DFT results

With RPBE at r2SCAN's lattice, we obtain for a complex of substitutional Li on the Zn site and a Se monovacancy in sphalerite zinc selenide (charge -1, C3v symmetry) (remark: the structure may be metastable in r2SCAN) a mean distance from Li to 3 Se neighbours (for the defect's Li, 64-site cell, one k-point) of 2.470 Å.